{"compound": "Rb₂TeO₂F₄", "space_group": "#12", "system": "(110) surface, film thickness 20.7 Å", "method": "vdW-DF3-opt1", "electron affinity [eV]": 2.68}
{"compound": "2H-BaNiO3", "space_group": "P63/mmc", "system": "(11-20) surface, 5.6 Å film", "method": "HSE06", "theoretical smallest direct gap [eV]": 3.333}